{"compound": "Ge4Ni3Pt", "space_group": "Cmmm, #65", "system": "under 4 GPa", "method": "DFT (PBEsol)", "longest distance from Pt to its first shell of neighbours [Å]": 3.051, "change in volume [%]": -2.400}